Computed values

* single C_Al defect 2.9 Å beneath the Al-terminated NiAl(100) surface: RPBE on rescaled rev-vdW-DF2 geometries (remark: the same calculation in rev-vdW-DF2 missed its lab check on pure metals; metastable, as a structure with a displaced host atom lies lower; reference state: a host atom moved far off its site; reference state: metastable, as a structure with a displaced host atom lies lower) segregation energy (from the like site 5.7 Å deep, negative if this site is favored) -0.36 eV
* otherwise H-passivated Si(110) surface, reaction I* + H* → HI(g) (recombinative desorption) at two bonded surface atoms (Si-I and Ge-H), computational cell spanning 1.25 nm^2: r2SCAN+rVV10 zero-point correction to the reaction energy (to the separated products) -0.10 eV